PET-OMat-S (machine-learned potential) gives ScCo4Si (P-6m2, #187) ((0001)-plane biaxial strain: +2.4%) an average volume per atom of 13.2 Å3/atom.